Relaxed structures from a DFT study of a free-standing (010) film of 6 cation layers cut from polar orthorhombic (Pca21) HfO2; polar axis c, 2×1 cell, bare, doped with 1 Si for Hf per 53 Å² cell

They can include metastable forms, forms that only their symmetry keeps from distorting, and reference structures, such as a clean host or a free molecule. Many lattices were held, and may come from another functional. Learned potentials proposed many of the starting structures, and made any amorphous part.

A film (23 Hf, 48 O and 1 Si atoms), relaxed in r2SCAN+rVV10:
72
Lattice="10.0762 0 0 0 5.2247 0 0 0 29" pbc="T T F"
O 9.692 3.313 7.009
O 2.469 3.33 7.069
O 7.466 1.112 7.223
O 4.659 0.999 7.405
Hf 0.969 4.261 8.01
Hf 8.719 2.176 8.273
Hf 3.704 2.457 8.295
Hf 6.209 0.27 8.453
O 9.909 0.566 8.857
O 5.008 3.849 9.163
O 7.578 3.858 9.166
O 2.439 4.042 9.508
O 2.516 1.395 9.58
O 0.05 3.205 9.579
O 7.559 1.222 9.87
O 5.066 1.354 9.865
Hf 8.918 4.885 10.581
Hf 3.746 5.137 10.615
Hf 6.307 2.81 10.669
Hf 1.592 2.682 10.884
O 0.633 4.549 11.632
O 5.627 4.567 11.589
O 8.095 3.304 11.662
O 3.274 3.433 11.767
O 2.956 0.89 12.227
O 8.235 0.618 12.357
O 0.504 1.906 12.374
O 5.708 1.936 12.438
Hf 6.409 0.126 13.287
Hf 8.818 2.399 13.34
Hf 1.236 0.174 13.369
Hf 3.884 2.424 13.423
O 0.024 3.837 14.327
O 2.555 4.012 14.276
O 5.113 3.808 14.373
O 7.603 3.971 14.357
O 5.096 1.145 14.709
O 0.02 1.211 14.746
O 7.606 1.322 14.704
O 2.548 1.388 14.708
Hf 3.802 5.021 15.648
Hf 6.428 2.718 15.677
Hf 1.237 2.8 15.676
Hf 8.849 5.025 15.79
O 8.198 3.215 16.662
O 2.97 3.342 16.655
O 0.577 4.545 16.779
O 5.418 4.221 16.886
O 3.184 0.703 17.324
O 5.733 1.683 17.286
O 0.496 1.94 17.349
O 8.009 0.608 17.434
Hf 4.093 2.539 18.116
Hf 1.395 0.398 18.342
Hf 6.197 0.026 18.501
Hf 8.819 2.255 18.47
O 7.57 3.782 19.212
O 2.452 2.091 19.285
O 9.85 0.753 19.455
O 5.005 3.773 19.496
O 4.816 1.146 19.59
O 10.024 3.37 19.881
O 7.415 1.216 20.015
O 2.181 4.785 20.289
Hf 8.634 4.809 20.728
Hf 6.109 2.658 20.795
Hf 3.164 1.302 20.978
Si 1.091 3.744 21.044
O 1.84 2.538 21.781
O 7.204 3.93 21.799
O 4.698 2.017 21.991
O 0.127 4.653 21.973

A film (23 Hf, 48 O and 1 Si atoms), relaxed in r2SCAN+rVV10:
72
Lattice="10.0762 0 0 0 5.2247 0 0 0 29.4" pbc="T T F"
O 9.664 3.338 6.99
O 2.439 3.369 7.048
O 7.429 1.141 7.195
O 4.622 1.027 7.372
Hf 0.936 4.283 7.998
Hf 8.685 2.202 8.247
Hf 3.668 2.481 8.268
Hf 6.17 0.292 8.418
O 9.873 0.59 8.828
O 4.97 3.871 9.135
O 7.541 3.883 9.13
O 2.409 4.063 9.498
O 2.475 1.429 9.555
O 0.014 3.23 9.568
O 7.518 1.244 9.838
O 5.026 1.371 9.836
Hf 6.269 2.829 10.622
Hf 8.891 4.913 10.553
Hf 3.688 5.176 10.603
Hf 1.567 2.713 10.886
O 8.043 3.344 11.625
O 0.595 4.601 11.617
O 5.541 4.57 11.564
O 3.183 3.524 11.823
O 2.882 0.98 12.182
O 8.178 0.649 12.318
O 0.441 1.952 12.347
O 5.668 1.972 12.395
Hf 6.354 0.113 13.227
Hf 8.752 2.422 13.303
Hf 1.221 0.239 13.351
Hf 3.881 2.461 13.426
O 7.512 3.945 14.305
O 10.051 3.906 14.262
O 2.557 4.173 14.371
O 5.054 3.717 14.522
O 5.015 1.018 14.56
O 7.526 1.32 14.641
O 10.042 1.276 14.704
O 2.528 1.504 14.728
Hf 1.276 2.916 15.566
Hf 8.721 5.049 15.648
Hf 6.35 2.616 15.758
Hf 3.865 5.077 15.879
O 8.151 3.268 16.606
O 2.937 3.365 16.744
O 0.506 4.668 16.671
O 5.189 1.435 17.048
O 5.42 4.121 16.95
O 0.499 2.016 17.23
O 7.832 0.76 17.256
O 2.69 0.638 17.582
Si 1.061 0.548 17.759
Hf 3.924 2.532 18.341
Hf 8.841 2.299 18.421
Hf 6.219 0.018 18.49
O 0.11 0.489 19.066
O 7.608 3.806 19.059
O 5.104 3.754 19.474
O 4.96 1.173 19.586
O 2.594 2.309 19.807
O 7.634 1.229 19.86
O 9.925 3.124 19.94
Hf 8.87 4.787 20.614
Hf 6.328 2.676 20.742
Hf 3.529 1.203 21.349
Hf 1.481 3.445 21.271
O 3.077 4.569 21.267
O 7.41 3.987 21.669
O 0.185 4.809 21.93
O 5.208 1.911 22.105
O 2.101 2.028 22.41

A film (23 Hf, 48 O and 1 Si atoms), relaxed in r2SCAN+rVV10:
72
Lattice="10.0762 0 0 0 5.2247 0 0 0 29" pbc="T T F"
O 9.698 3.362 7.024
O 2.47 3.353 7.098
O 7.464 1.161 7.236
O 4.653 1.03 7.427
Hf 0.977 4.306 8.025
Hf 8.723 2.221 8.284
Hf 3.709 2.489 8.328
Hf 6.214 0.306 8.467
O 9.925 0.62 8.874
O 5.013 3.882 9.184
O 7.585 3.902 9.172
O 2.448 4.096 9.532
O 2.531 1.446 9.641
O 0.053 3.262 9.593
O 7.568 1.261 9.877
O 5.077 1.388 9.879
Hf 8.926 4.935 10.602
Hf 3.758 5.175 10.647
Hf 6.323 2.845 10.68
Hf 1.575 2.745 10.905
O 5.639 4.601 11.592
O 8.12 3.339 11.658
O 0.632 4.586 11.683
O 3.239 3.482 11.824
O 2.996 0.887 12.295
O 8.244 0.673 12.362
O 0.543 1.921 12.402
O 5.706 1.976 12.437
Hf 6.404 0.173 13.29
Hf 8.85 2.449 13.348
Hf 1.283 0.197 13.423
Hf 3.881 2.45 13.45
O 5.111 3.847 14.329
O 7.629 4.022 14.31
O 0.074 3.857 14.358
O 2.6 4.038 14.44
O 5.093 1.183 14.698
O 7.617 1.385 14.705
O 0.056 1.272 14.762
O 2.582 1.425 14.782
Hf 6.373 2.779 15.64
Hf 8.875 5.09 15.72
Hf 1.319 2.836 15.777
Hf 3.842 5.078 15.761
O 8.208 3.309 16.589
O 5.681 4.542 16.595
O 0.712 4.635 16.689
O 3.178 3.297 16.926
O 5.453 1.933 17.262
O 8.022 0.737 17.381
O 0.49 1.957 17.402
O 3.156 0.797 17.452
Si 3.953 2.331 18.164
Hf 6.124 0.129 18.329
Hf 8.746 2.449 18.341
Hf 1.308 0.381 18.443
O 4.808 3.685 19.06
O 7.462 3.933 19.073
O 9.958 4.084 19.117
O 4.753 1.227 19.403
O 2.553 2.171 19.359
O 7.379 1.455 19.775
O 9.997 1.421 19.852
O 2.216 4.777 20.216
Hf 6.028 2.857 20.516
Hf 8.561 5.023 20.507
Hf 1.03 3.145 20.7
Hf 3.363 1.092 20.994
O 6.879 4.386 21.424
O 9.751 4.098 21.742
O 4.882 2.026 21.853
O 2.001 2.032 21.976

A film (23 Hf, 48 O and 1 Si atoms), relaxed in r2SCAN+rVV10:
72
Lattice="10.0762 0 0 0 5.2247 0 0 0 29" pbc="T T F"
O 9.615 3.243 6.988
O 2.399 3.342 7.041
O 7.38 1.04 7.171
O 4.567 1.002 7.34
Hf 0.886 4.194 7.997
Hf 8.613 2.11 8.233
Hf 3.603 2.429 8.272
Hf 6.088 0.242 8.402
O 9.801 0.492 8.816
O 4.892 3.84 9.128
O 7.477 3.794 9.128
O 2.384 1.396 9.546
O 2.33 4.012 9.532
O 10.028 3.13 9.568
O 7.438 1.173 9.811
O 4.939 1.342 9.788
Hf 8.853 4.785 10.468
Hf 6.144 2.803 10.612
Hf 3.607 5.173 10.635
Hf 1.51 2.669 10.948
O 8.013 3.172 11.639
O 0.51 4.536 11.609
O 5.557 4.552 11.557
O 3.144 3.527 11.807
O 2.678 1.047 12.131
O 8.123 0.537 12.21
O 5.437 1.881 12.29
O 0.141 1.917 12.35
Si 8.607 2.054 12.689
Hf 6.292 0.241 13.291
Hf 1.094 0.135 13.425
Hf 3.809 2.471 13.456
O 7.614 2.098 13.987
O 5.103 3.896 14.252
O 2.514 4.022 14.261
O 10.072 3.896 14.383
O 2.513 1.345 14.673
O 5.095 1.254 14.707
O 10.074 1.228 14.778
O 7.408 4.754 14.83
Hf 6.567 2.942 15.561
Hf 1.215 2.78 15.657
Hf 3.774 5.044 15.671
Hf 9.111 5.075 15.909
O 3.11 3.235 16.529
O 8.344 3.185 16.586
O 5.456 4.288 16.836
O 0.846 4.517 16.766
O 5.898 1.79 17.17
O 3.238 0.654 17.406
O 0.574 1.853 17.377
O 8.209 0.632 17.537
Hf 4.232 2.587 18.064
Hf 6.321 0.106 18.391
Hf 8.9 2.398 18.423
Hf 1.46 0.35 18.495
O 7.638 3.868 19.165
O 0.066 4.004 19.186
O 2.655 2.061 19.417
O 5.089 3.866 19.446
O 5.049 1.242 19.471
O 0.103 1.375 19.899
O 7.602 1.384 19.912
O 2.429 4.685 20.197
Hf 8.793 4.955 20.595
Hf 6.292 2.794 20.724
Hf 1.247 3.065 20.772
Hf 3.585 0.998 20.982
O 7.254 4.227 21.64
O 10.064 4.124 21.821
O 5.087 1.879 21.947
O 2.244 1.931 22.012

A film (23 Hf, 48 O and 1 Si atoms), relaxed in r2SCAN+rVV10:
72
Lattice="10.0762 0 0 0 5.2247 0 0 0 28.9" pbc="T T F"
O 9.742 3.349 6.997
O 2.505 3.399 7.052
O 7.484 1.166 7.197
O 4.679 1.038 7.358
Hf 1.007 4.291 8.019
Hf 8.745 2.225 8.244
Hf 3.716 2.478 8.266
Hf 6.219 0.311 8.41
O 9.929 0.602 8.821
O 5.027 3.877 9.095
O 7.604 3.905 9.114
O 2.511 1.413 9.543
O 2.466 4.037 9.521
O 0.072 3.237 9.589
O 7.573 1.268 9.841
O 5.064 1.386 9.828
Hf 8.971 4.941 10.531
Hf 6.315 2.856 10.583
Hf 3.73 5.171 10.608
Hf 1.649 2.689 10.929
O 5.61 4.614 11.487
O 8.068 3.436 11.623
O 0.651 4.61 11.623
O 3.303 3.489 11.824
O 2.875 0.987 12.154
O 8.288 0.764 12.313
O 0.488 1.991 12.4
O 5.755 2.044 12.39
Hf 6.48 0.168 13.091
Hf 8.754 2.523 13.309
Hf 1.222 0.232 13.375
Hf 3.942 2.359 13.456
O 4.842 0.564 14.211
O 7.574 4.095 14.243
O 10.067 3.885 14.287
O 2.577 4.01 14.316
O 9.947 1.268 14.7
O 2.488 1.42 14.713
O 7.35 1.499 14.746
O 5.201 3.195 14.871
Si 6.488 2.561 15.739
Hf 1.191 2.825 15.666
Hf 3.772 4.99 15.731
Hf 8.758 5.077 15.679
O 7.759 3.276 16.584
O 0.407 4.559 16.656
O 2.747 3.468 16.825
O 5.653 1.68 16.896
O 5.17 4.266 17.088
O 3.016 0.824 17.271
O 0.393 1.905 17.304
O 8.036 0.661 17.404
Hf 4.108 2.637 18.051
Hf 1.305 0.314 18.344
Hf 6.25 0.053 18.392
Hf 8.766 2.386 18.372
O 10.007 3.955 19.14
O 7.531 3.846 19.177
O 4.987 1.273 19.346
O 2.565 2.025 19.363
O 4.972 3.871 19.599
O 0.001 1.335 19.794
O 7.531 1.351 19.871
O 2.303 4.645 20.021
Hf 8.736 4.912 20.594
Hf 1.182 3.006 20.68
Hf 3.506 0.901 20.849
Hf 6.218 2.748 20.751
O 7.248 4.131 21.673
O 10.062 4.111 21.771
O 5.03 1.69 21.872
O 2.181 1.842 21.903
